| Formula | System | Method | Remark | Result |
|---|---|---|---|---|
| zinc-blende gallium arsenide | Ga-on-As antisite, total magnetization (μB): 3 for q = +1, 2 for q = 0 | HSE06 + one-dimensional multiphonon theory | the spin is unsure; such values missed their lab check badly, and real capture can be far faster | direct multiphonon capture cross-section at 300 K (hole capture at charge 0) 1.9e-14 cm²; direct multiphonon capture cross-section at 150 K (hole capture at charge 0) 2.2e-14 cm²; direct multiphonon capture cross-section at 450 K (hole capture at charge 0) 1.5e-14 cm²; direct multiphonon capture coefficient at 300 K (hole capture at charge 0) 2.8e-07 cm³/s; activation energy of the capture cross-section near 300 K (hole capture at charge 0) -0.01 eV |
| cubic zinc sulfide | H at an interstitial site, total magnetization (μB): 0 for q = +1, 1 for q = 0 | r²SCAN + one-dimensional multiphonon theory with HSE06 coupling | a lower electronic state was found; one charge is never the lowest (negative U); one vibration describes it poorly; from an extrapolated curve; other routes probably dominate; such values missed their lab check badly, and real capture can be far faster | direct multiphonon capture cross-section at 300 K (electron capture at charge +1) 2.7e-19 cm² |
| β-silicon nitride | Si-site Tc, total magnetization (μB): 1 for q = 0, 0 for q = -1 | r²SCAN + one-dimensional multiphonon theory with HSE06 coupling | from an extrapolated curve; other routes probably dominate; such values missed their lab check badly, and real capture can be far faster | direct multiphonon capture cross-section at 300 K (hole capture at charge -1) 1.2e-23 cm² |
| wurtzite gallium nitride | P–vacancy complex (P_{N}–V_{Ga}), total magnetization (μB): 1 for q = -2, 0 for q = -3 | r²SCAN + one-dimensional multiphonon theory with HSE06 coupling | the same atoms are lower as another defect; one charge would lose its carrier to a band; such values missed their lab check badly, and real capture can be far faster | direct multiphonon capture cross-section at 300 K (electron capture at charge -2) 1.6e-22 cm² |